crystal; space group; case; method; volume [Å³ per atom]
Ti3NbMn4; Pmmm; -; r2SCAN+rVV10; 13.2
Ba4Sn3Ge9; Cm; +0.8% [001] uniaxial strain; PBEsol; 25.3